r2SCAN meta-GGA gives O migration by the interstitial mechanism in TaSi2 in P6222 (at the highest saddle for diffusion within the (001) plane, O next to 2 Si and 1 Ta) a lower O vibrational frequency ħω normal to the jump path in a rigid host lattice of 72 meV and a ħω of O (stiffer of two modes perpendicular to the path, fixed host) of 77 meV. r2SCAN meta-GGA gives O migration by the interstitial mechanism in Ta4N5 in I4/m (at the highest saddle for diffusion along [001], O next to 1 N, host N displaced off the lattice sites) a lower O vibrational frequency ħω normal to the jump path in a rigid host lattice of 79 meV and a ħω of O (stiffer of two modes perpendicular to the path, fixed host) of 109 meV.